Simulation summary

revPBE predicts that tetragonal Ta5Ge3 [I4/mcm, tetragonal] ((001) biaxial strain, ε = +1%) has an average DOS within approximately ±0.4 eV of the Fermi level of 0.383 states/eV per atom.

r2SCAN gives hexagonal Zr3Al3C5 [P63/mmc, hexagonal] an average DOS within approximately ±0.4 eV of the Fermi level of 0.086 states/eV per atom.

PBE gives orthorhombic WMo2VS8 [Imm2, orthorhombic] an average DOS within approximately ±0.4 eV of the Fermi level of 0.231 states/eV per atom.

PBE predicts that orthorhombic PdIr3GeSi [Pmma, orthorhombic] (at 9 GPa) has an average DOS within approximately ±0.4 eV of the Fermi level of 0.534 states/eV per atom.

PBEsol gives rhombohedral Zr2CO [R-3m, rhombohedral] an average DOS within approximately ±0.4 eV of the Fermi level of 0.316 states/eV per atom.

LDA predicts that Nb4S3Se4Te [P3m1] has an average DOS within approximately ±0.4 eV of the Fermi level of 0.775 states/eV per atom.

PBE predicts that monoclinic WTi3O8 [P2/m, monoclinic] (at 7.5 GPa) has an average DOS within approximately ±0.4 eV of the Fermi level of 0.382 states/eV per atom.

PBE gives monoclinic CrFe3 [C2/m, monoclinic] an average DOS within approximately ±0.4 eV of the Fermi level of 1.275 states/eV per atom and a largest on-site spin moment of 1.674 Bohr magnetons.

PBE gives trigonal V6PN2 [P-31m, trigonal] (P-31m chemical order, 33% hetero-pairs) an average DOS within approximately ±0.4 eV of the Fermi level of 0.834 states/eV per atom and an energy relative to the ordered P312 structure of -15.10 meV atom⁻¹.

r2SCAN predicts that rhombohedral TiCoNi3Si10 [R3m, rhombohedral] has an average DOS within approximately ±0.4 eV of the Fermi level of 0.261 states/eV per atom.

PBEsol gives rhombohedral Co3NiSi8 [R-3m, rhombohedral] ((0001) biaxial strain, ε = -3%) an average DOS within approximately ±0.4 eV of the Fermi level of 0.256 states/eV per atom, a strain-induced change in total energy of 26.50 meV atom⁻¹ and an average in-plane normal stress (+ tensile, − compressive) of -11.38 GPa.

PBE predicts that monoclinic SbB2N3 [Cm, monoclinic] (using the AlB2N3 cell parameters) has an average DOS within approximately ±0.4 eV of the Fermi level of 0.103 states/eV per atom.

LDA (VWN) predicts that tetragonal WFe2Al [I4/mmm, tetragonal] has an average DOS within approximately ±0.4 eV of the Fermi level of 0.668 states/eV per atom and a largest on-site spin moment of 0.876 Bohr magnetons.

PBE gives rhombohedral Ni2H [R-3m, rhombohedral] (spin-restricted) (remark: doubtful) an average DOS within approximately ±0.4 eV of the Fermi level of 1.058 states/eV per atom.

r2SCAN predicts that trigonal NbSi5C6 [P3m1, trigonal] (+1.6% biaxial (0001) strain at constant perpendicular cell length) has an average DOS within approximately ±0.4 eV of the Fermi level of 0.178 states/eV per atom, a strain-induced change in total energy of 10.01 meV atom⁻¹ and an average in-plane normal stress (+ tensile, − compressive) of 8.633 GPa.

PBEsol predicts that hexagonal NbMo3N4 [P63mc, hexagonal] (at 5 GPa) has an average DOS within approximately ±0.4 eV of the Fermi level of 0.440 states/eV per atom.

PBEsol predicts that L10-ordered MnGa (spins antiparallel between neighbouring (100) planes) has an average DOS within approximately ±0.4 eV of the Fermi level of 0.953 states/eV per atom, a largest on-site spin moment of 2.443 Bohr magnetons and a ΔE vs. FM start of 213.2 meV per Mn atom.

PBEsol gives trigonal AuCu9In2 [P3m1, trigonal] an average DOS within approximately ±0.4 eV of the Fermi level of 0.350 states/eV per atom.

RPBE predicts that MoSn3S8 [R-3m] (-2.4% biaxial strain in the (11-20) plane) (remark: doubtful: the run may have ended in a false, metastable or unconverged electronic or spin state) has an average DOS within approximately ±0.4 eV of the Fermi level of 0.471 states/eV per atom and a largest on-site spin moment of 0.001 Bohr magnetons.

PBEsol predicts that hcp Ni [P63/mmc] (spins alternating (0001) planes) (remark: doubtful) has an average DOS within approximately ±0.4 eV of the Fermi level of 2.280 states/eV per atom.

PW91 gives hexagonal TaNbN2 [P-6, hexagonal] (remark: doubtful) an average DOS within approximately ±0.4 eV of the Fermi level of 0.140 states/eV per atom.

PBEsol gives monoclinic InGaSeTe [Cm, monoclinic] an average DOS within approximately ±0.4 eV of the Fermi level of 0.407 states/eV per atom.

PBE gives orthorhombic RuCo2NiSi8 [Cmmm, orthorhombic] (at 2.5 GPa) an average DOS within approximately ±0.4 eV of the Fermi level of 0.325 states/eV per atom.

PBE predicts that orthorhombic Ru2Rh3CoAl6 [Pmmm, orthorhombic] (uniaxial [001] strain of -2%) has an average DOS within approximately ±0.4 eV of the Fermi level of 0.332 states/eV per atom, a strain-induced change in total energy of 4.887 meV atom⁻¹ and a uniaxial normal stress (compression negative) of -5.902 GPa.